Calculated properties

PET-OMAD-S (machine-learned potential) gives the (112̄0) rhombohedral GaBAsSb surface (space group R3m, no. 160) (5.7 Å film) a surface energy σ of 0.77 J/m2. PET-OMAD-S (machine-learned potential) predicts that the (100) orthorhombic ordered In₀.₂Ga₀.₄Al₀.₄P surface (space group Imm2, no. 44) (5.8 Å film) has a surface energy σ of 0.93 J/m2.